First-principles data

GGA-PBEsol run on hafnium tungsten carbide Hf₃W₃C₅ in Cm, monoclinic, under biaxial strain of +1.5% in the (001) plane finished: mean density of states in a window of roughly ±0.4 eV centred on EF = 0.362 states/eV per atom, strain energy per atom = 7.934 meV/atom, mean in-plane stress (negative in compression) = 7.038 GPa
PBE+D3(BJ) run on Zn2SO4 in P2/c, +0.75% biaxial strain in the (001) plane finished: volume = 14.3 Å^3/atom
GGA-PBE run on magnesium zinc oxide MgZn₄O₅ in R3m, rhombohedral finished: volume = 12.4 Å^3/atom
PBE+D3(BJ) run on barium lead tin oxide BaPbSn₂O₆ in Amm2, orthorhombic, under biaxial strain of +0.5% in the (001) plane finished: directionally averaged hole effective mass (harmonic mean) = 1.446 mₑ